Ru5Pt4Mn (space group No. 123) | MACE-MPA-0 (machine-learned potential) (remark: not the ground state) | lowest optical phonon at the zone centre (negative if imaginary) 53.64 cm⁻¹